Computed values

[r²SCAN on r²SCAN+rVV10 geometries] bare Ru(0001) surface, surface Ru atom (bonded to 9 Ru, and to O and C of the adsorbate; level with the adsorbate-free surface's top heavy atom; one of 3 alike) beside intact adsorbed tricarbonyl(2,3-dimethylbutadiene)ruthenium, coverage 0.99 × 10¹⁴ cm⁻² (remark: at best metastable, as a reacted form is lower): Ru Bader charge (ground state) = 0.19 e, Q_Bader of Ru (final state, incl. core-hole charge) = -0.12 e
[r2SCAN] the (210) twin boundary in monoclinic HfO2 (remark: a lower structure may exist): largest interstitial void radius, measured to the nearest nucleus = 2.10 Å
[a collision-limit estimate on r²SCAN-D4//PBE0-D3(BJ) with Lindemann falloff] gas-phase reaction Al(acac)I2 → Al(acac)I + I, acac: acetylacetonate (remark: not checked against measurements): log10 of an upper bound on the rate constant in s⁻¹ at 300 °C, in 100 Pa of N2 = -14.8
[r²SCAN+rVV10] otherwise hydrogen-terminated Si(001) 2x1 surface, reaction SiHCl3(g) → SiHCl2* + Cl* (dissociative adsorption; SiHCl2 goes to the Ge atom and Cl to the Si atom) at neighbouring atoms of two dimers in one row (bare Si and bare Ge), periodic surface cell, 2.36 nm²: difference in zero-point energy between the transition state and the adsorbed state = -0.02 eV, ZPE contribution to the saddle-point energy relative to the separated reactants = -0.01 eV, zero-point energy correction to the adsorption energy before reaction = 0.01 eV, zero-point energy correction to the reaction energy from the separated reactants to the product = 0.02 eV